DFT results

Q: What does transition-state theory on rev-vdW-DF2//r²SCAN+rVV10 give for bis(ethylcyclopentadienyl)ruthenium adsorbed on a full inhibitor layer of butanal (bound by butanal → C4H7O* + ½ H2; 4.0 per nm²) on bare W(110) (1.48 nm² cell) (remark: not checked against measurements; with estimated vibrations)?
A: The 150 °C rate constant for desorption as the intact molecule, as log10(k/s⁻¹) is 12.8.

Task: estimate the transition-state theory on HSE06-D3(BJ)//r²SCAN+rVV10 result for Mo(CO)6 adsorbed on a full inhibitor layer of hexafluoroacetylacetone (enol) (bound by Hhfac + OH* → C5HO2F6* + H2O; 2.7 per nm²) on amorphous Al2O3 with 7.2 OH per nm² (1.11 nm² cell) (remark: not checked against measurements; one patch of a glass that a learned potential made; the slab has a lower form; with estimated vibrations).
Answer: 150 °C rate constant for desorption as the intact molecule, as log10(k/s⁻¹) 12.5

Q: What does transition-state theory on HSE06-D3(BJ)//r²SCAN+rVV10 give for (2,4-dimethylpentadienyl)(ethylcyclopentadienyl)ruthenium adsorbed on a full inhibitor layer of acetic acid (bound by AcOH + OH* → C2H3O2* + H2O; 0.7 per nm²) on methylated a-SiO2 representing SiOCH, with surface densities of 2.8 nm⁻² for Si-CH3 and 1.4 nm⁻² for OH (1.45 nm² cell) (remark: not checked against measurements; one patch of a glass that a learned potential made; the slab may have a lower form; with estimated vibrations)?
A: The 150 °C rate constant for desorption as the intact molecule, as log10(k/s⁻¹) is 10.9 and the 250 °C rate constant for desorption as the intact molecule, as log10(k/s⁻¹) is 12.4.

Q: What does transition-state theory on r²SCAN+rVV10 give for tricarbonyl(trimethylenemethane)ruthenium adsorbed on a full inhibitor layer of aniline (bound by aniline → C6H6N* + ½ H2; 2.6 per nm²) on bare molybdenum(110) (1.54 nm² cell) (remark: not checked against measurements; with estimated vibrations)?
A: The 150 °C rate constant for desorption as the intact molecule, as log10(k/s⁻¹) is 12.4.

Task: estimate the transition-state theory on optB88-vdW//r²SCAN+rVV10 result for pentakis(dimethylamido)tantalum adsorbed on a full inhibitor layer of acetic acid (bound by AcOH → C2H3O2* + ½ H2; 6.7 per nm²) on bare Cu(111) (1.48 nm² cell) (remark: not checked against measurements; with estimated vibrations).
Answer: 150 °C rate constant for desorption as the intact molecule, as log10(k/s⁻¹) 11.7

Task: estimate the transition-state theory on HSE06-D3(BJ)//r²SCAN+rVV10 result for butanethiol adsorbed on H-passivated Si(110) with a single H bonded to every outermost Si atom (1.25 nm² cell) (remark: not checked against measurements).
Answer: 150 °C rate constant for desorption as the intact molecule, as log10(k/s⁻¹) 12.1 and 250 °C rate constant for desorption as the intact molecule, as log10(k/s⁻¹) 13.0

Q: What does transition-state theory on optB88-vdW//r²SCAN+rVV10 give for aniline adsorbed on Cl/NH-terminated β-Si3N4(0001) (6.0 Cl nm⁻², 6.0 NH nm⁻²) (1.50 nm² cell) (remark: not checked against measurements)?
A: The 150 °C rate constant for desorption as the intact molecule, as log10(k/s⁻¹) is 11.6 and the 250 °C rate constant for desorption as the intact molecule, as log10(k/s⁻¹) is 12.6.

Task: estimate the transition-state theory on r²SCAN+rVV10 result for tricarbonyl(trimethylenemethane)ruthenium adsorbed on a full inhibitor layer of benzenethiol (bound by PhSH → C6H5S* + ½ H2; 2.8 per nm²) on clean TiN(100) surface (1.78 nm² cell) (remark: not checked against measurements; its electronic state is in doubt; with estimated vibrations).
Answer: 150 °C rate constant for desorption as the intact molecule, as log10(k/s⁻¹) 12.6

Task: estimate the transition-state theory on optB88-vdW//r²SCAN+rVV10 result for (cyclopentadienyl)tris(dimethylamido)hafnium adsorbed on a full inhibitor layer of isopropanol (bound by iPrOH + OH* → C3H7O* + H2O; 5.0 per nm²), less one molecule per cell, on amorphous HfO2 surface bearing 6.7 OH groups per nm² (1.19 nm² cell) (remark: not checked against measurements; one patch of a glass that a learned potential made; with estimated vibrations).
Answer: 150 °C rate constant for desorption as the intact molecule, as log10(k/s⁻¹) 9.1, 250 °C rate constant for desorption as the intact molecule, as log10(k/s⁻¹) 11.0 and 350 °C rate constant for desorption as the intact molecule, as log10(k/s⁻¹) 12.3

Task: estimate the transition-state theory on rev-vdW-DF2//r²SCAN+rVV10 result for (1-ethyl-1,4-cyclohexadiene)(ethylbenzene)ruthenium adsorbed on a full inhibitor layer of butanethiol (bound by BuSH → C4H9S* + ½ H2; 5.7 per nm²), less one molecule per cell, on bare ruthenium(0001) (1.57 nm² cell) (remark: not checked against measurements; with estimated vibrations).
Answer: 150 °C rate constant for desorption as the intact molecule, as log10(k/s⁻¹) 11.9

Task: estimate the transition-state theory on rev-vdW-DF2//r²SCAN+rVV10 result for H2 adsorbed on Cu2O(100) with 5.6 bridging OH per nm² (a model of copper's native oxide), carrying the product of Ru(EtCp)2 → C14H17Ru* + H* (by C-H scission, and then H2O leaves to the gas, taking the surface's OH with it) (1.43 nm² cell) (remark: not checked against measurements; the precursor's own reaction is doubtful; the reference surface relaxed to a lower form).
Answer: 350 °C rate constant for desorption as the intact molecule, as log10(k/s⁻¹) 13.1 and 450 °C rate constant for desorption as the intact molecule, as log10(k/s⁻¹) 13.0